First-principles data

Calculations on the reaction CH3C* → CH3* + C* on Si-terminated ZrSi2(021) (axes c < a < b) with optB88-vdW//rev-vdW-DF2 (remark: the same calculation in rev-vdW-DF2 missed its lab check) yield an activation energy from the adsorbed reactant of 1.51 eV. With optB88-vdW//rev-vdW-DF2, we obtain for SiH3N(CH3)2_ad → SiH2N(CH3)2_ad + H_ad on δ-Ni2Si (100) (Ni-terminated, axes b < a < c) (remark: the same calculation in rev-vdW-DF2 missed its lab check; it probably has a faster way to split) an activation energy from the adsorbed reactant of 0.18 eV and an apparent activation energy relative to the gas-phase reactant of -1.98 eV. With r2SCAN+rVV10//rev-vdW-DF2, we obtain for the reaction Ru(tmm)(CO)2* → Ru(CO)2* + tmm* on Ru(10-15) (tmm: trimethylenemethane) (remark: the same calculation in rev-vdW-DF2 missed its lab check; the saddle is mainly another motion than the bond's breaking) an activation energy from the adsorbed reactant of 0.30 eV. With optB88-vdW//rev-vdW-DF2, we obtain for the H-transfer step from adsorbed CH3N(CH2)CHCN(CH3)CH3 to the Co(0001) surface, CH3N(CH2)CHCN(CH3)CH3* → CH3N(CH)CHCN(CH3)CH3* + H* (remark: the same calculation in rev-vdW-DF2 missed its lab check) an activation energy from the adsorbed reactant of 0.58 eV.